DFT results

RPBE//r²SCAN+rVV10 gives initially bare diamond(100), with symmetric dimers (2×1), after adsorbing 4.0 H per nm² (1.01 nm² cell) (remark: r2SCAN+rVV10 missed its lab check on level shifts; r2SCAN+rVV10's magnetism here may be an artefact) a shift of the vacuum level from the unmodified surface (against the potential deep in the slab) of -0.76 eV.
LC-ωPBE-D3(BJ)/SMD//B3LYP-D4 gives H₃O⁺-assisted cleavage of the Ge–O bond by HF in water for the GeH₂(SiH₃)-OH cluster model of SiGe (3 more waters included explicitly, 1 mol dm⁻³ etchant with its components already associated, proceeds associatively) (remark: this method missed its lab check; no saddle was found, so a constrained structure stands in for it) a Gibbs energy of the first transition state relative to the separated reactants (Ge-F forms and H transfer, 25 °C) of 28.3 kJ/mol and a Gibbs energy of the second transition state relative to the separated reactants (Ge-O breaks, 25 °C) of 17.0 kJ/mol.
RPBE//rev-vdW-DF2 predicts that the reaction RuO(Cp)* → Ru(Cp)* + O* on Ru(0001) has an activation barrier from the adsorbed reactant of 0.14 eV.
RPBE//r²SCAN+rVV10 predicts that the etch step *ReO3 + *Cl → ReO3Cl(g) (the Re is an adatom, and takes Cl from the terrace) on Re(0001) with a terrace Cl density of 3.8 per nm² (in-plane supercell area: 1.05 nm2) (remark: not checked against measurements; a higher saddle may lie on the way; other bonds change too) has an activation barrier of 1.79 eV, a reverse barrier (from the adsorbed products) of 1.50 eV and an overall barrier (largest rise from any state to a later one, desorption included) of 2.17 eV.
r²SCAN predicts that monoclinic (P21/c) HfO2 with La on 6.25% of the cation sites and compensating vacancies on 1.56% of the O sites (clamped to the polar phase's (111) plane at +1% biaxial strain, in its own lowest orientation, one quasi-random Hf30La2O63 cell) (remark: not checked against measurements) has a mean static permittivity (at fixed strain) of 19.4, a static permittivity normal to the film (at fixed strain, with its long axis at about 55° to the film's normal, its twofold axis at about 55° to the film's normal and the normal within its obtuse angle) of 20.7, a mean optical permittivity of 4.69, a lowest principal static permittivity (at fixed strain) of 16.7, a middle principal static permittivity (at fixed strain) of 20.2 and a highest principal static permittivity (at fixed strain) of 21.3.
r²SCAN predicts that the coincidence interface of Ir(111) with bcc Ta(110) (matched at 6:5 surface cells, rotated by 19.5°, Ta strained by 0.8% and -1.3%) (remark: not checked against measurements; an idealized interface) has a work of cleaving inside the Ir, leaving its interfacial layer attached of 3.67 J/m².
PBE0-D3(BJ)//ωB97X-D3(BJ) gives gaseous WCl2(OH) (name: dichloro(hydroxo)tungsten) (remark: the doublet is spin-contaminated, so the true gap may differ much) an electronic energy of the doublet relative to the quartet of 0.47 eV.
LAK on r²SCAN geometries predicts that a Ga atom (bonded to 4 O; 3.48 Å from the defect) at interstitial H (charge +1; as a hydroxyl; nearest metals Zn at 2.3 Å, Zn at 2.5 Å, Ga at 2.5 Å, In at 2.9 Å and Ga at 3.0 Å) in non-crystalline In–Ga–Zn oxide with [In]:[Ga]:[Zn] = 1:1:2 (remark: such values missed their lab check; a learned potential made the glass) has a quadrupole coupling C_Q of ⁷¹Ga of 15.7 MHz.
r²SCAN on r²SCAN+rVV10 geometries predicts that a Cl atom (bonded to Si of the surface) of reacted SiHCl3 (split into Cl2HSi (on Si) and Cl (on Si)) on bare Si(100) p(2×2) surface with tilted dimers (θ = 0.85 nm⁻²) (remark: other products may be lower) has a Bader charge of Cl (ground state) of -0.76 e, a Bader charge of Cl (with the core hole, counting its charge) of -0.03 e and an adsorbate's gain of Bader electrons with the core hole (which overstates the charge transfer) of 0.15.
HSE06 ΔSCF predicts that a Si atom (bonded to 3 O at 1.61 to 1.65 Å and 1 Si at 2.49 Å; 1.2 Å from the defect's centre; 5.6 Å into the amorphous SiO2 from the interface) at an O vacancy (charge 0; 5.2 Å into the amorphous SiO2 from the interface) in a stack of SiO₂-covered Si(001) (model #2) (remark: atoms' shifts narrowly missed their lab check; one small model of the interface; the frozen core made Si's shifts 12% too large in test molecules; includes this model's interface dipole) has a core-level Si 2p binding-energy shift (relative to the mean line inside the Si without the defect) of 3.63 eV.
PBEsol ΔSCF on r²SCAN+rVV10 geometries gives a surface Zn atom (bonded to 3 O, and to N of the adsorbate; 0.1 Å above the adsorbate-free surface's top heavy atom; one of 3 alike) beside the adsorbed product of the step Hf(NMe2)3* → Hf(NMe2)2* + NMe2* (earlier: Hf(NMe2)4 dissociates at its bond to NMe2) on bare wurtzite ZnO(10-10) (coverage 0.75 per nm²) (remark: its lab check passed, but had no case like this; the product may have lower forms) a core-level Zn 2p3/2 binding-energy shift (relative to the substrate's own line) of 0.29 eV.
B2GP-PLYP-D3(BJ)//ωB97X-D3(BJ) gives the gas-phase ion-pair formation e⁻ + iPr-amd → CH3CNCH(CH3)2⁺ + NiPr⁻ + e⁻ (parent molecule: the neutral radical of the N,N'-diisopropylacetamidinato ligand) (remark: not checked against measurements) a thermochemical threshold energy at 0 K of 8.40 eV.
r²SCAN predicts that hydrogen interstitial (H_i) in a-InGaZnO₄ quenched at a rate of 3 K/ps (charge state +1, H forms a hydroxyl on an O with two Zn neighbours (2.05, 2.08 Å) and one In (2.34 Å), nearest other O 2.37 Å from H) (remark: a learned potential made the glass; this method's wavenumbers just missed their lab check) has a harmonic O-H stretch wavenumber of 3632 cm-1, a O-H bond length of 0.973 Å and a Bader charge of H of 0.58 e.
r²SCAN-D4//ωB97X-D3(BJ) predicts that the gas-phase dissociative ionization e⁻ + BCl2(OtBu) → BCl2 + OtBu⁺ (rearranged) + 2 e⁻ (remark: not checked against measurements) has a thermochemical threshold energy at 0 K of 11.38 eV.
transition-state theory on r²SCAN+rVV10 predicts that Mo(CO)6 adsorbed on a full inhibitor layer of bis(dimethylamino)dimethylsilane (bound by SiMe2(NMe2)2 → SiC6H17N2* + ½ H2; 2.0 per nm²), less one molecule per cell, on clean Mo(110) (in-plane cell area 1.54 nm², pressure of the gas 10 Pa) (remark: not checked against measurements; with estimated vibrations) has a log10 of the equilibrium fractional coverage by the intact molecule, ignoring reactions (250 °C) of -9.4.
r²SCAN with a full core hole predicts that an O atom (neighbours Ga at 1.81 Å (which has 4 O), Zn at 2.03 Å (5 O), Zn at 2.03 Å (5 O), In at 2.49 Å (6 O)) in non-crystalline In–Ga–Zn oxide with [In]:[Ga]:[Zn] = 1:3:6 (defect-free quenched configuration #4, spectral broadening 1 eV, measured ZnO peak used as the energy calibration standard) (remark: such values missed their lab check; a learned potential made the glass) has an onset of the O K-edge absorption (where the cross-section reaches 0.25 Mb) of 532.13 eV, a centroid of the O K-edge absorption (over 528 to 548 eV) of 538.54 eV, a peak energy of the O K-edge absorption (1st of 2 peaks) of 534.1 eV and a peak energy of the O K-edge absorption (2nd of 2 peaks) of 539.9 eV.